First-principles data

Crystal, Space group, Case, Theory, Remark, Result
tetragonal MnFe2MgN, "P4/mmm, no. 123", +2% isotropic strain within the (001) plane, PBEsol+DMFT, -, theoretical band gap 0.0 eV
blue gold (AuIn2), -, -, OFR2, "doubtful: the k-mesh, or the interpolation on it, may be too coarse", density of states within about 0.2 eV of the Fermi level 0.342 states/eV per atom; mean Fermi velocity 11.63 10⁵ m/s
trigonal Tl6OSe2, "P-3m1, no. 164", -, HSE, -, mean electron mass 0.20 m_e
SrTlO6I, P312, -, GGA-PBEsol, -, lowest optical phonon at the zone centre (negative if imaginary) 58.62 cm⁻¹